First-principles data

r2SCAN meta-GGA run on RbIn3O5 (space group Pnma, no. 62) finished: compression modulus = 85 GPa